First-principles data

Task: estimate the r²SCAN+rVV10 result for Bi₂IrI₃ (C2/m, monoclinic).
Answer: theoretical density 8.13 g/cm³, energy relative to the most stable decomposition products 157 meV per atom and cohesion energy 3.04 eV per atom

Task: estimate the HSE result for Th₂SeS₃ (Pmc2₁, orthorhombic).
Answer: calculated minimum vertical gap between the valence and conduction bands 1.35 eV

Q: What does r²SCAN+rVV10 give for BeHF (Cmc2₁, orthorhombic)?
A: The net spin moment is 0.0 μ_B/atom.

Q: What does GGA-PBE give for CaBe2N2 (I4/mcm)?
A: The net spin moment is 0.0 μ_B/atom.

Task: estimate the r²SCAN+rVV10 result for Sn₂(BF₄)F₃ (C2/m, monoclinic).
Answer: calculated minimum vertical gap between the valence and conduction bands 4.46 eV

Q: What does DD-r²SCANH with spin-orbit coupling give for PbSnO₂ (Pc, monoclinic)?
A: The DD-r²SCANH Eg(min. direct) − Eg(fundamental) is 0.74 eV.

Task: estimate the GGA-PBE result for MoCl₃ (C2/m, monoclinic).
Answer: largest atom-resolved magnetic moment 1.20 μB, μ_0M_s 0.00 T and FM stabilisation energy against the most favourable competing order -100 meV per magnetic atom

Task: estimate the r²SCAN result for KCuF4 (I4/mcm).
Answer: largest atom-resolved magnetic moment 1.11 μB, μ_0M_s 0.00 T and FM stabilisation energy against the most favourable competing order -210 meV per magnetic atom